Computed values

crystal & symmetry & functional & volume [Å^3/atom] \\
\hline
PbHgSeTe & Pmm2 & DFT (PBE) & 39 \\